Simulation summary

* CaO₃Sr₂ (P-3m1), point defect H_O (next to 3 Ca and 3 Sr), -2.4% (0001) biaxial strain ({111} of the parent cubic lattice), 1 out of 12 replaced: PBE+D3 (remark: doubtful) net spin moment of the cell 0.000 μB, largest spin moment on one atom 0.000 μB
* alpha-KHF2 (I4/mcm), neutral K vacancy, 32-atom cell: MS2 net spin moment of the cell 1 μB, largest spin moment on one atom 0.066 μB
* α-AgGaO₂ (R-3m), point defect Oᵢ⁰, 28-atom host supercell: rSCAN net spin moment of the cell 2 μB, largest spin moment on one atom 0.642 μB
* alpha-quartz-type BeF₂, point defect O_F, 16.7% O-doped: TPSS net spin moment of the cell 1 μB, largest spin moment on one atom 0.666 μB
* As₂GaIn₂Sb (P3m1), point defect Ge_Ga (next to 3 As and 1 Sb), 1 of 6 replaced: HSE06+D3(BJ)-ATM (remark: doubtful) net spin moment of the cell 0.500 μB, largest spin moment on one atom 0.048 μB
* Al₂N₃Y (P-3m1), point defect Vac_Y⁰, 24-atom host supercell: LDA (remark: doubtful: the moment doesn't fit the electron count, so bands are partly filled on this k-mesh) net spin moment of the cell 2 μB, largest spin moment on one atom 0.169 μB
* AuAlC2N4 (C2/m), B substituting for C, 16.7% B: PBEsol (remark: doubtful) net spin moment of the cell 0.185 μB, largest spin moment on one atom 0.028 μB
* Li2CdZnP2 (R3m), Bi substituting for Cd, 25% Bi: PW91 (remark: doubtful) net spin moment of the cell 0.096 μB, largest spin moment on one atom 0.034 μB
* BaMgSe₂ (R-3m), point defect As_Se, 1 of 14 replaced: PBE net spin moment of the cell 0.999 μB, largest spin moment on one atom 0.276 μB
* BiSbSe₃, point defect Mn_Bi in a sheet, 25% Mn-doped: PBE net spin moment of the cell 4 μB, largest spin moment on one atom 3.686 μB
* MgZn2O3 (P3m1), neutral Mg vacancy (site 2 of 2), 36-atom cell: PBEsol (remark: doubtful: the moment doesn't fit the electron count, so bands are partly filled on this k-mesh) net spin moment of the cell 1.75 μB, largest spin moment on one atom 0.291 μB
* W4S5Se3 (P3m1), V substituting for W (site 4 of 4), 1 in 12: PBE+D3(BJ) (remark: doubtful) net spin moment of the cell 0.221 μB, largest spin moment on one atom 0.111 μB